DFT results

LAK on r²SCAN geometries predicts that an O atom (bonded to 1 In, 2 Ga and 1 Zn; 3.48 Å from the defect) at an O vacancy holding two H (charge 0; as two H on metals; the missing O was bonded to 2 In and 1 Zn; nearest metals In at 2.0 Å, Zn at 2.1 Å, In at 2.1 Å, Zn at 3.6 Å and Zn at 3.6 Å) in reduced-density amorphous InGaZnO₄ (ρ = 5.53 g cm⁻³) (remark: such values missed their lab check; a learned potential made the glass) has a ¹⁷O QCC (C_Q) of -1.26 MHz. HSE06 on r²SCAN geometries predicts that an O atom (bonded to 3 In at 2.02 to 2.22 Å) in amorphous In₂O₃ (melt-quench model no. 1, without defects) (remark: such values missed their lab check; a learned potential made the glass; the sign means little, as η is near 1) has a ¹⁷O QCC (C_Q) of -4.99 MHz. HSE06 on r²SCAN geometries predicts that an O atom (bonded to 2 In and 1 Ga; 3.88 Å from the defect) at interstitial H (charge -1; as a hydroxyl; nearest metals Zn at 2.4 Å, Ga at 2.5 Å, In at 2.5 Å, In at 3.0 Å and Ga at 3.2 Å) in amorphous In-Ga-Zn oxide (In:Ga:Zn = 2:2:1) (remark: such values missed their lab check; a learned potential made the glass; it may ionize in a larger cell; metals trap two of the electrons, and in HSE06 such forms are almost never as stable as charge +1) has a ¹⁷O QCC (C_Q) of 5.03 MHz. r2SCAN gives an O atom (bonded to 2 In, 1 Ga and 1 Zn at 1.99 to 2.20 Å) in amorphous 1:1:2 indium-gallium-zinc oxide (melt-quench model no. 6, without defects) (remark: such values missed their lab check; a learned potential made the glass) a ¹⁷O QCC (C_Q) of -2.74 MHz and a η (EFG) of 0.55. HSE06 on r²SCAN geometries gives an O atom (bonded to 4 Zn; 3.02 Å from the defect) at an O vacancy holding one H (charge -1; as H on metal; the missing O was bonded to 1 In, 1 Ga and 2 Zn; nearest metals Ga at 1.9 Å, Zn at 2.0 Å, Zn at 2.3 Å, In at 2.9 Å and Zn at 3.5 Å) in amorphous In-Ga-Zn oxide (In:Ga:Zn = 1:3:6) (remark: such values missed their lab check; a learned potential made the glass; it may ionize in a larger cell; metals trap two of the electrons, and in HSE06 such forms are almost never as stable as charge +1) a ¹⁷O QCC (C_Q) of 1.53 MHz. LAK on r²SCAN geometries predicts that an O atom (bonded to 3 In and 1 Zn; 2.80 Å from the defect) at an O vacancy (charge 0; the missing O was bonded to 3 In and 1 Zn; nearest metals In at 1.7 Å, In at 1.9 Å, Zn at 2.2 Å, In at 2.7 Å and In at 3.5 Å) in amorphous 5:1:3 indium-gallium-zinc oxide (remark: such values missed their lab check; a learned potential made the glass; the sign means little, as η is near 1) has a ¹⁷O QCC (C_Q) of 1.31 MHz. r2SCAN gives an O atom (bonded to 2 In and 2 Zn; 3.38 Å from the defect) at interstitial H (charge -1; as H on metal; nearest metals In at 1.7 Å, In at 2.4 Å, In at 3.1 Å, Zn at 3.3 Å and Zn at 3.6 Å) in amorphous 4:2:3 indium-gallium-zinc oxide (remark: such values missed their lab check; a learned potential made the glass; usually not the lowest form at this charge) a ¹⁷O QCC (C_Q) of -2.68 MHz and a η (EFG) of 0.35. LAK on r²SCAN geometries predicts that an O atom (bonded to 1 In, 1 Ga and 1 Zn; to 2 In, 1 Ga and 1 Zn without the defect; 2.60 Å from the defect) at an O vacancy holding two H (charge +2; as one H on metal and a hydroxyl; the missing O was bonded to 2 In and 1 Ga; nearest metals Ga at 1.7 Å, In at 2.1 Å, Zn at 3.2 Å, In at 3.3 Å and Zn at 3.4 Å) in amorphous 5:1:6 indium-gallium-zinc oxide (remark: such values missed their lab check; a learned potential made the glass) has a ¹⁷O QCC (C_Q) of 4.15 MHz. r2SCAN gives an O atom (bonded to 3 In and 1 Zn; 2.45 Å from the defect) at an O vacancy (charge +2; the missing O was bonded to 3 In and 1 Zn; nearest metals Zn at 2.3 Å, In at 2.3 Å, In at 2.4 Å, In at 2.7 Å and Zn at 3.1 Å) in amorphous 10:1:1 indium-gallium-zinc oxide (remark: such values missed their lab check; a learned potential made the glass) a ¹⁷O QCC (C_Q) of -4.06 MHz and a η (EFG) of 0.62. r2SCAN gives an O atom (bonded to 2 Ga and 1 Zn; 3.46 Å from the defect) at an O vacancy (charge 0; the missing O was bonded to 3 Ga; nearest metals Ga at 1.6 Å, Ga at 1.7 Å, Ga at 2.4 Å, Ga at 2.8 Å and Ga at 3.2 Å) in amorphous In-Ga-Zn oxide (In:Ga:Zn = 1:4:1) (remark: such values missed their lab check; a learned potential made the glass) a ¹⁷O QCC (C_Q) of 5.81 MHz and a η (EFG) of 0.28. r²SCAN with semicore states predicts that an O atom (bonded to 3 In and 1 Ga at 1.98 to 2.26 Å) in amorphous indium-gallium oxide (3:1 In:Ga) (melt-quench model no. 4, without defects) (remark: such values missed their lab check; a learned potential made the glass) has a ¹⁷O QCC (C_Q) of 2.12 MHz. r2SCAN gives an O atom (bonded to 3 In and 1 Zn; 3.24 Å from the defect) at an O vacancy holding one H (charge +1; as H on metal; the missing O was bonded to 3 In and 1 Zn; nearest metals In at 1.9 Å, In at 2.5 Å, Zn at 2.6 Å, In at 2.7 Å and In at 3.3 Å) in amorphous 2:1:1 indium-gallium-zinc oxide (remark: such values missed their lab check; a learned potential made the glass; includes a lasting rearrangement of the glass) a ¹⁷O QCC (C_Q) of 2.40 MHz and a η (EFG) of 0.37. r2SCAN gives an O atom (bonded to 2 In and 1 Zn at 1.92 to 2.10 Å) in amorphous 3:1:1 indium-gallium-zinc oxide (melt-quench model no. 4, without defects) (remark: such values missed their lab check; a learned potential made the glass) a ¹⁷O QCC (C_Q) of 4.40 MHz and a η (EFG) of 0.43. LAK on r²SCAN geometries predicts that an O atom (bonded to 1 In and 3 Zn at 1.94 to 2.13 Å) in amorphous 1:1:4 indium-gallium-zinc oxide (melt-quench model no. 4, without defects) (remark: such values missed their lab check; a learned potential made the glass) has a ¹⁷O QCC (C_Q) of -3.09 MHz.